Calculated properties

rhombohedral ordered GaP0.8As0.2 (space group R3m, #160)
functional: r2SCAN
density: 4.385 g/cm³
average nearest-neighbor distance: 2.367 Å
a-axis lattice constant: 3.885 Å
c-axis lattice parameter: 47.59 Å
mean As-site bond distance (CN = 4): 2.417 Å

monoclinic PbCdCu2S2Se2 (space group C2, #5)
functional: PBEsol
cell volume per atom: 23.1 A^3/atom

tetragonal RuCs2BrCl5 (space group I4mm, #107)
functional: r2SCAN
cell volume per atom: 31.1 A^3/atom

tetragonal ZnReNb2 (space group P4/mmm, #123)
functional: r2SCAN
density: 11.24 g/cm³
average nearest-neighbor distance: 2.752 Å
a-axis lattice constant: 3.232 Å
c-axis lattice parameter: 6.184 Å
mean Re-site bond distance (CN = 14): 2.934 Å